Calculated properties

We ran PET-OMat-S (machine-learned potential) on hexagonal Pd2Ge (space group P-62m) and found that its volume is 15 Å³ per atom.